Computed values

At the DFT (r2SCAN) level, a Ga atom (bonded to 5 O; to 6 O without the defect; 2.27 Å from the defect) at an O vacancy (charge +2; the missing O was bonded to 2 In and 2 Ga; nearest metals Ga at 2.0 Å, Ga at 2.3 Å, In at 2.5 Å, In at 2.5 Å and Ga at 3.0 Å) in amorphous InGaZnO4 (cooled at 3 K/ps) (remark: such values missed their lab check; a learned potential made the glass) shows a C_Q (e²qQ/h) of ⁷¹Ga of 13.3 MHz and an asymmetry η_Q of the quadrupole coupling tensor of 0.45.